Computed values

Compound; Symmetry; Case; Method; Remark; Lattice thermal conductivity κ_L of an individual 100 nm crystallite along the a axis [W m-1 K-1]; Intragranular κ_lat along the b axis (grain size 100 nm) [W m-1 K-1]; Phonon thermal conductivity in the c direction inside one 100 nm grain [W m-1 K-1]
Ni₃P₂Se₈; P3̄m1; 600 K; r2SCAN+rVV10; -; 0.81; 0.81; 0.59
AgPb4O4Cl; P4/n; at 300 K; r2SCAN+rVV10; -; 1.2; 1.2; 0.52
Hf₂La₂O₅Te₂; I4/mmm; 600 K; r2SCAN+rVV10; -; 3.6; 3.6; 0.85
CrTiAsO6; P-31c; at 600 K; r2SCAN+U; -; 5.0; 5.0; 4.5
InYBa₂Te₅; Cmc2₁; 300 K; r2SCAN+rVV10; -; 1.7; 0.51; 0.73
La2InGaO6; P21/c; at 300 K; r2SCAN; -; 3.1; 2.7; 3.1
ScCuBa₂O₄; P4/mmm; 300 K; r2SCAN; -; 3.3; 3.3; 2.8
ordered Mg₀.₇₅Cd₀.₂₅O; Pmmm; 600 K; r2SCAN; -; 4.2; 3.0; 2.4
Mo₃Ca₂O₈; P1̄; 600 K; r2SCAN+U; -; 2.9; 4.0; 2.5
NbLaO₄; P2/c; 300 K; r2SCAN; -; 3.7; 3.1; 4.2
La2FeGaO6; P21/c; at 300 K; r2SCAN+U; -; 3.4; 3.1; 3.1
marcasite FeS2; Pnnm; at 300 K; r2SCAN; -; 30; 31; 44
MnCN2; R-3m; at 600 K; r2SCAN; -; 3.1; 3.1; 4.8
RuSrN₃; P2/m; 300 K; r2SCAN; "metallic, and in good metals electrons carry most of the heat; the lattice part leaves out scattering by electrons, so may be too high"; 3.2; 1.7; 2.9
GeIrS; P2₁/c; 600 K; r2SCAN; -; 5.2; 7.1; 6.2
SmSeO₃Cl; Pnma; 300 K; r2SCAN; -; 0.75; 2.2; 1.3
In2VO5; Pna21; at 300 K; r2SCAN+U; -; 3.3; 2.6; 4.0
PdBaO₂; Cmcm; 600 K; r2SCAN; -; 1.5; 2.0; 4.8
CoK₂O₂; P2₁/c; 300 K; r2SCAN+U; -; 1.2; 1.3; 1.3
Bi4Te5S; Cm; at 300 K; r2SCAN+rVV10; -; 0.31; 1.1; 0.93
Al₃CuSe₅; P1; 300 K; r2SCAN; -; 2.3; 2.6; 2.2
Sn₂Cd₂As₃P; C2; 600 K; r2SCAN+rVV10; -; 1.9; 1.9; 1.8
Bi2TeSe2; R3m; at 300 K; r2SCAN+rVV10; -; 1.6; 1.6; 0.33
CrGeS₃; P2₁/m; 300 K; r2SCAN+rVV10; -; 5.8; 9.7; 0.58
P2Te2O9; Cc; at 300 K; r2SCAN; -; 2.4; 1.5; 1.6
ScCuAgF₆; C2/c; 300 K; r2SCAN; -; 1.1; 1.2; 0.68
SnMnSb₂O₈; Cmmm; 600 K; r2SCAN+U; -; 8.5; 5.3; 9.5
ErAsTe; Pnma; 300 K; r2SCAN; -; 2.8; 4.3; 2.1
Li₃YB₂O₆; P2₁/c; 600 K; r2SCAN; -; 2.1; 1.6; 1.8
MnNiMg₁₄O₁₆; Pmmm; 600 K; r2SCAN+U; -; 8.4; 8.2; 7.4
RuDySr₂O₆; P2₁/c; 600 K; r2SCAN; -; 1.6; 1.5; 1.6
CuCd₂P₂O₈; P1̄; 600 K; r2SCAN; -; 1.8; 1.6; 1.6